Calculated properties

bare GaN (10-10) substrate, surface Ga atom (bonded to 3 N, and to F of the adsorbate; 0.1 Å below the adsorbate-free surface's top heavy atom; Ga-N 1.89 to 1.99 Å, Ga-adsorbate F 1.92 Å) beside intact adsorbed WF6, 1.01 nm⁻² coverage by HSE06 ΔSCF on r2SCAN+rVV10 geometries (remark: its lab check passed, but had no case like this; partly dissociated, with a bond stretched by over 18%) → Ga 2p3/2 core-level shift with respect to the substrate line 1.32 eV
fluorinated β-Ga2O3(010) with 2.9 terminal F/nm² and 8.7 bridging F/nm², surface Ga atom (bonded to 5 O and F; 2.9 Å below the adsorbate-free surface's top heavy atom) beside reacted SiMe3Cl (split into C3H9Si (on F) and Cl (on Ga)), 0.73 nm⁻² coverage by HSE06 ΔSCF on r2SCAN+rVV10 geometries (remark: its lab check passed, but had no case like this; the surface is metastable, as it has a lower form; other products may be lower) → Ga 2p3/2 core-level shift with respect to the substrate line 0.02 eV
bare GaAs (110) substrate, surface Ga atom (bonded to 3 As, and to O of the adsorbate; 0.3 Å below the adsorbate-free surface's top heavy atom) beside intact adsorbed AlMe2(OiPr), 0.74 nm⁻² coverage by r2SCAN ΔSCF on r2SCAN+rVV10 geometries (remark: its lab check passed, but had no case like this) → Ga 2p3/2 core-level shift with respect to the substrate line 0.03 eV, Ga 2p3/2 initial-state shift vs. the substrate line -0.36 eV, ΔBE_final(Ga 2p3/2) vs. substrate peak 0.39 eV